## ScTaO4 (P-4m2, no. 115)
HSE06 results
calculated bandgap energy: 4.12 eV

## Sn4SSeTe6 (Pm)
HSE06 results
remark: doubtful: the cells may differ in a second way, such as a distortion that only some of them made, so their differences needn't come from the stated change
calculated bandgap energy: 0.00 eV

## ZrTiN2Cl2 (Pmm2, no. 25)
B3LYP results
calculated bandgap energy: 2.44 eV

## Zn2AsBr (P2, no. 3), +1.6% biaxial strain in the (001) plane
HSE06@PBE results
calculated bandgap energy: 1.16 eV

## Rh2O3(II)-type Ga2O3
HSE06+D3(BJ)-ATM results
calculated bandgap energy: 4.24 eV
measured: Ga2O3 (β, C2/m): band gap 4.7 eV

## CdZnTe2 (R3m), +1% biaxial strain in the (0001) plane
PBE results
calculated bandgap energy: 0.62 eV

## Mg3GeO4 (Cmmm, no. 65)
HSE06@PBE results
calculated bandgap energy: 2.78 eV

## InGa2AlP4 (R3m)
r2SCAN results
calculated bandgap energy: 1.34 eV

## fcc Na
r2SCAN results
calculated bandgap energy: 0.00 eV
measured: Na (phase not stated): band gap 0 eV (a metal, no gap)

## TaCr5N6 (P-6m2), -1.5% biaxial strain in the (0001) plane
PBE results
calculated bandgap energy: 0.00 eV

## Cd3SeTe2 (Cm, no. 8), Cm order with 39% unlike pairs
revTPSS results
calculated bandgap energy: 0.79 eV

## TiO2 (P4_2/nmc, no. 137), on the lattice of HfO2
GW (G₀W₀@PBE) results
calculated bandgap energy: 2.94 eV
measured: unstrained TiO2 (phase not stated): band gap 3.2 eV